Simulation summary

hexagonal SrCO3 (P-62m, hexagonal) | a fit to the RPA's screening (on r2SCAN's bands) | inverse screening radius: 1.42 Å⁻¹
tetragonal MgZr2Fe2 (P4/mbm, tetragonal) | r²SCAN | bulk elastic modulus: 92 GPa
CoIn2Te4 (P-3m1) | r2SCAN+rVV10 | density: 6.14 g/cc | signed distance to the hull of all other phases (positive above): 71 meV per atom | crystal binding energy relative to isolated atoms: 3.17 eV per atom | DOS at EF: 0.15 per eV per atom
monoclinic Zr3PtB3 (P2/m, monoclinic) | r²SCAN | volume per atom: 13.8 Å3/atom
cubic Cs2MgGe4 (F-43m, cubic) | r²SCAN | net spin moment: 0.00 μB per atom
orthorhombic Mn2ZnAl3(203) surface (Pmma, orthorhombic) | r²SCAN | workfunction: 4.39 eV
tetragonal Hf2TaWTc3Zn (P4mm, tetragonal) | a learned potential, on a structure that the potential relaxed and DFT didn't | equilibrium volume V0 from ML force field relaxation only (no DFT relaxation): 16.43 Å3/atom | ΔEf with both energy and relaxation from an ML potential instead of DFT: -0.326 eV per atom | ML-potential decomposition energy (negative if stable, structure relaxed by the potential and not by DFT): 67 meV per atom
PbTiO4 (P2/c) | r2SCAN+rVV10 | formation energy from the elements: -2.17 eV per atom
monoclinic CaZrSe3 (C2/m, monoclinic) | r²SCAN | volume per atom: 28.5 Å3/atom
cubic Mn20Al3C6 (Fm-3m, cubic) | r²SCAN | rigidity modulus: 78 GPa | elastic modulus: 192 GPa
monoclinic ZnHfN (Pc, monoclinic) | r²SCAN | density: 10.78 g/cc | signed distance to the hull of all other phases (positive above): 56 meV per atom | crystal binding energy relative to isolated atoms: 5.43 eV per atom | DOS at EF: 0.17 per eV per atom
trigonal Ag2InAlO4 (P3, trigonal) | r²SCAN | volume per atom: 12.9 Å3/atom
orthorhombic ZnGaSe2 (Cmc2_1, orthorhombic) | r2SCAN+rVV10 | calculated band gap Eg: 1.20 eV
monoclinic Cd7CoCr22S40 (Cm, monoclinic) | HSE06 | calculated Eg (direct): 1.45 eV
hexagonal CoFeIn2GaO7 (P6_3mc, hexagonal) | r2SCAN+U | calculated Eg (direct): 1.56 eV
tetragonal La2CoN2 (I4/mmm, tetragonal) | r2SCAN+rVV10 | density: 7.11 g/cc | signed distance to the hull of all other phases (positive above): 57 meV per atom | crystal binding energy relative to isolated atoms: 5.83 eV per atom | DOS at EF: 0.33 per eV per atom
orthorhombic K3AgTe2 (Ibam, orthorhombic) | r²SCAN | density: 3.10 g/cc | crystal binding energy relative to isolated atoms: 2.59 eV per atom
CuMn2O3 (C2/m) | r2SCAN+U | rigidity modulus: 40 GPa | elastic modulus: 110 GPa
trigonal Zn2N (P-3, trigonal) | r²SCAN | density: 6.43 g/cc | signed distance to the hull of all other phases (positive above): 82 meV per atom | crystal binding energy relative to isolated atoms: 2.52 eV per atom | DOS at EF: 0.08 per eV per atom
orthorhombic Ru2VO4F2 (Cmmm, orthorhombic) | r2SCAN+U (remark: the magnetic order is undecided) | largest site-resolved magnetic moment: 2.15 Bohr magnetons | magnetic polarization J: 0.29 T | spin polarization ratio at the Fermi energy (absolute value): 29 % | magnetic energy difference ΔE = E_other − EFM (lowest-energy other order): -16 meV per magnetic atom
orthorhombic ReFe4 (Fmmm, orthorhombic) | r²SCAN | formation energy from the elements: 0.04 eV per atom
Pb2CrO5 (C2/m) | r2SCAN+rVV10 | bulk elastic modulus: 46 GPa
monoclinic Y2Ni2O5 (P2_1, monoclinic) | r2SCAN+U | calculated Eg (direct): 1.74 eV
orthorhombic SrSb2Te4 (Pnma, orthorhombic) | r²SCAN | density: 5.73 g/cc | signed distance to the hull of all other phases (positive above): 55 meV per atom | crystal binding energy relative to isolated atoms: 2.90 eV per atom
cubic Sc2NiCu (Pm-3m, cubic) | r2SCAN, harmonic | r2SCAN wavenumber of the lowest Γ-point optical phonon (negative when imaginary): 55 cm^-1 | highest Γ-point phonon frequency without LO-TO splitting (r2SCAN): 268 cm^-1 | lowest cell-doubling phonon frequency (r2SCAN, negative if imaginary): 61 cm^-1 | largest-magnitude imaginary frequency in the r2SCAN phonon spectrum (shown as negative, 0 if none): 0 cm^-1 | max. phonon freq. (r2SCAN): 268 cm^-1 | r2SCAN phonon frequency averaged over all modes: 151 cm^-1
triclinic BaCrMoTe4 (P-1, triclinic) | r²SCAN | calculated band gap Eg: 0.76 eV
orthorhombic ZnInTe (Amm2, orthorhombic) | r2SCAN+rVV10 | formation energy from the elements: -0.34 eV per atom
BaMoO3 (R-3m) | r²SCAN | volume per atom: 13.7 Å3/atom
σ-Ni2P2O7 | r2SCAN+U | largest site-resolved magnetic moment: 1.74 Bohr magnetons | magnetic polarization J: 0.00 T | magnetic energy difference ΔE = E_other − EFM (lowest-energy other order): -3 meV per magnetic atom
Bi2O3 (I-43d) | r²SCAN | net spin moment: 0.00 μB per atom
low-temperature orthorhombic La2CuO4 | spin-polarised G0W0 from HSE06 (with r2SCAN+U's spin-orbit coupling added) | conduction-band-edge exchange splitting ΔEex (G₀W₀/HSE06 + SOC): 0.00 eV | G0W0(HSE06) quasiparticle gap including SOC: 4.08 eV | separation between the CBM and the lowest empty d state in spin-orbit-corrected one-shot GW starting from HSE06: 0.05 eV
tetragonal CdFe2S4 (I-4, tetragonal) | r²SCAN | formation energy from the elements: -0.58 eV per atom